First-principles data

pristine TiN (100) facet, surface Ti atom (bonded to 5 N, and to Cl and W of the adsorbate; level with the adsorbate-free surface's top heavy atom) beside reacted WCl6 (split into Cl4W (on N and Ti) and 2 × Cl (on Ti)), θ = 0.86 nm⁻² by PBEsol ΔSCF on r2SCAN+rVV10 geometries (remark: its lab check passed, but had no case like this; other products may be lower) -> Ti 2p3/2 binding energy shift relative to the substrate peak 0.05 eV
clean Au(111), Ti atom (in Cl3Ti; bonded to 3 Cl, and to 3 Au of the surface) of the adsorbed product of the step TiCl4 → TiCl3* + Cl*, θ = 0.86 nm⁻² by RPBE ΔSCF on r2SCAN+rVV10 geometries (remark: not checked against measurements; the real surface's full reconstruction is left out; the product may have lower forms; less sure for a transition metal in a compound) -> XPS chemical shift of Ti 2p3/2 vs. Ti bonded to 4 Cl in TiCl4(g) (adsorbate-free surface work function added) -4.12 eV
hydroxylated anatase TiO2(001), with 4.7 terminal OH per nm², surface Ti atom (bonded to 6 O; 1.5 Å below the adsorbate-free surface's top heavy atom) beside intact adsorbed HfI4, coverage 0.78 per nm² by PBEsol ΔSCF on r2SCAN+rVV10 geometries (remark: its lab check passed, but had no case like this; the real surface's full reconstruction is left out; less sure, as electrons probably drifted into a level that the hole pulls down; less sure for a transition metal in a compound) -> Ti 2p3/2 binding energy shift relative to the substrate peak 0.17 eV
bare C54-phase TiSi2(001), surface Ti atom (bonded to H and 8 Si, and to C and Si of the adsorbate; level with the adsorbate-free surface's top heavy atom) beside reacted SiMe3(OMe) (split into C3H9Si (on Si and Ti) and CH3O (on Ti)), θ = 0.64 nm⁻² by PBEsol ΔSCF on r2SCAN+rVV10 geometries (remark: its lab check passed, but had no case like this; the thin slab distorts; the surface is metastable, as it has a lower form; other products may be lower) -> Ti 2p3/2 binding energy shift relative to the substrate peak 0.46 eV
clean Rh(111), Ti atom (in Cl2Ti; bonded to 2 Cl, and to 4 Rh of the surface) of the adsorbed product of the step TiCl3* → TiCl2* + Cl* (earlier: TiCl4 dissociates at its bond to Cl), θ = 1.01 nm⁻² by PBEsol ΔSCF on r2SCAN+rVV10 geometries (remark: not checked against measurements; the product may have lower forms; less sure for a transition metal in a compound) -> XPS chemical shift of Ti 2p3/2 vs. Ti bonded to 4 Cl in TiCl4(g) (adsorbate-free surface work function added) -4.79 eV
H-terminated Si0.5Ge0.5(100)-(2×1) (one H per dimer atom), Ti atom (in C9H21O3Ti; bonded to 3 O, and to Si of the surface) of the adsorbed product of the step Si-H* + Ti(OiPr)4 → Si-Ti(OiPr)3* + iPrOH, θ = 0.82 nm⁻² by PBEsol ΔSCF on r2SCAN+rVV10 geometries (remark: not checked against measurements; one random arrangement of the alloy; the product may have lower forms; less sure, as electrons probably drifted into a level that the hole pulls down; less sure for a transition metal in a compound) -> core-level Ti 2p3/2 binding-energy shift (relative to Ti bonded to 4 O in gaseous Ti(OiPr)4) -1.24 eV
hydroxylated wurtzite ZnO(10-10) with 3.0 terminal OH, 3.0 bridging OH and 3.0 H2O per nm², Ti atom (in Cl3Ti; bonded to 3 Cl, and to 2 O of the surface) of the adsorbed product of the step O-H* + TiCl4 → O-TiCl3* + HCl, θ = 0.75 nm⁻² by r2SCAN ΔSCF on r2SCAN+rVV10 geometries (remark: not checked against measurements; the product may have lower forms; less sure, as electrons probably drifted into a level that the hole pulls down; less sure for a transition metal in a compound) -> Ti 2p3/2 binding energy shift relative to Ti bonded to 4 Cl in gas-phase TiCl4 -3.16 eV, Ti 2p3/2 final-state shift (screening part only) vs. Ti bonded to 4 Cl in TiCl4(g) -1.13 eV
hydroxylated (010) face of beta-Ga2O3 bearing 5.8 terminal and 5.8 bridging OH groups per square nanometer, Ti atom (in C6H18N3Ti; bonded to 3 N, and to 3 O of the surface) of the adsorbed product of the step O-H* + Ti(NMe2)4 → O-Ti(NMe2)3* + HNMe2, θ = 0.73 nm⁻² by HSE06 ΔSCF on r2SCAN+rVV10 geometries (remark: not checked against measurements; the product may have lower forms; less sure for a transition metal in a compound) -> core-level Ti 2p3/2 binding-energy shift (relative to Ti bonded to 4 N in gaseous Ti(NMe2)4) 1.12 eV